{"compound": "substitution step from [MoO2(OH)2(H2O)] + H2O2 to [MoO2(O2)(H2O)2] + H2O in water", "system": "ligand, in any protonation state: peroxide", "method": "ωB97M-V/C-PCM//B3LYP-D4 with no outer waters", "remark": "not checked against measurements, and ωB97M-V/SMD's mean absolute error on binding constants is 8.1 log units", "log K at 25 °C": -0.7}
{"compound": "isolated neutral Ge–Zr atom pair", "system": "spin treatment: unrestricted, state: lowest found", "method": "scalar-relativistic CCSD(T)", "remark": "unlike r2SCAN's", "Nα − Nβ at R = 1.5 Å": 0.00, "Nα − Nβ at R = 1.6 Å": 0.00}
{"compound": "Ta(NH)Cl2(a) + H(a) → Ta(NH)Cl(a) + HCl(a) on an ε-TaN(10-11) slab terminated by N atoms", "method": "r2SCAN+rVV10//rev-vdW-DF2", "remark": "the same calculation in rev-vdW-DF2 missed its lab check; a lower path, on which other bonds change too, may exist; the barrier may be far too high, as the path may not begin at the reactant's lowest pose; the saddle is mainly another motion than the bond's breaking; a reactant or product has no intact minimum", "activation energy Ea (reference: reactants adsorbed separately) [eV]": 3.92}
{"compound": "gaseous Si(OMe)2(OiPr)", "system": "name: isopropoxodimethoxosilicon", "method": "ωB97M-V//ωB97X-D3(BJ)", "Si 3p contribution to the hole orbital after ionisation without geometry relaxation [%]": 30, "O 2p contribution to the hole orbital after ionisation without geometry relaxation [%]": 29, "Si 3s contribution to the hole orbital after ionisation without geometry relaxation [%]": 27, "hole-orbital weight outside the occupied free-atom shells (vertical ionization) [%]": 6, "r_rms of the orbital vacated on vertical ionisation [Å]": 1.7}
{"compound": "vanadium disilicide(10-10) surface", "space_group": "P6_222", "system": "outer planes as cut: Si2/Si/V2/Si at depths of 0.0/0.6/1.3/2.0 Å", "method": "RPBE//rev-vdW-DF2", "remark": "not checked against measurements", "γ_surf (at mid-range chemical potentials) [J/m^2]": 1.9}
{"compound": "wurtzite gallium(III) nitride", "system": "H in an interstitial position next to Ga-site Li, charge state -1, C_3v symmetry", "method": "r2SCAN meta-GGA", "length of the defect's H-N bond [Å]": 1.012, "length of the defect's Li-H bond [Å]": 1.810, "total spin magnetic moment [Bohr magnetons]": 0}
{"compound": "loss of one Cl atom from adsorbed SiCl3N(CH3)2 to the surface, forming SiCl2N(CH3)2* and Cl*, on Si-terminated TiSi2 (C54) (111)", "method": "RPBE//rev-vdW-DF2", "remark": "the reactant is unbound in this method, so this means little", "barrier height from the adsorbed reactant to the transition state [eV]": 1.02}
{"compound": "amorphous phase of In-Ga-Zn-O with 2:1:3 cation stoichiometry", "system": "O atom (bonded to 2 In and 2 Zn; 2.66 Å from the defect) at an O vacancy (charge +2; the missing O was bonded to 1 In, 1 Ga and 2 Zn; nearest metals Zn at 2.1 Å, Zn at 2.1 Å, In at 2.4 Å, Ga at 2.6 Å and In at 3.0 Å)", "method": "r2SCAN meta-GGA", "remark": "such values missed their lab check; a learned potential made the glass", "C_Q(¹⁷O) [MHz]": -2.43, "asymmetry parameter η of the electric field gradient tensor": 0.67}
{"compound": "the gas-phase dissociative electron attachment e⁻ + Zr(vinyl)(OMe)3 → Zr(OMe)3 + C2H3⁻", "method": "ωB97M-V//ωB97X-D3(BJ)", "remark": "not checked against measurements", "thermodynamic threshold energy at 0 K [eV]": 2.74}
{"compound": "gas-phase reaction Ru(cymene) + Si(OH)4 → RuH(OSi(OH)3)(cymene)", "system": "second reactant: a molecular model of a silanol, in a model with no Si-H; surface modeled: silica; cymene: p-cymene", "method": "transition-state theory with Eckart tunneling on r2SCAN-D4//ωB97X-D3(BJ) (ωB97X-V for some structures)", "remark": "not checked against measurements; another of the model's groups binds in the highest saddle, which may lie too low; needs a change of spin, so may be far slower; overstated, as the saddle lies below the reactants", "log10 of the singlet-channel high-pressure limiting rate coefficient in cm³ molecule⁻¹ s⁻¹ at 100 °C": -9.8, "log10 of the singlet-channel high-pressure limiting rate coefficient in cm³ molecule⁻¹ s⁻¹ at 200 °C": -11.1, "log10 of the singlet-channel high-pressure limiting rate coefficient in cm³ molecule⁻¹ s⁻¹ at 300 °C": -12.1, "log10 of the singlet-channel high-pressure limiting rate coefficient in cm³ molecule⁻¹ s⁻¹ at 400 °C": -12.8}
{"compound": "O-deficient t-Hf0.75Zr0.25O2 (P42/nmc) with 3.12% of O sites vacant and uncompensated", "system": "fully relaxed, single Hf24Zr8O62 SQS", "method": "r2SCAN+rVV10", "remark": "this method missed its lab check", "energy referenced to the polar Pca21 structure [meV per formula unit]": 57.9}
{"compound": "gas-phase DEA reaction TaFCl2 + e⁻ → TaCl2 + F⁻", "method": "B2GP-PLYP-D3(BJ)//ωB97X-D3(BJ)", "remark": "not checked against measurements; a ground state's spin is unsure", "thermodynamic threshold energy at 0 K [eV]": 3.07}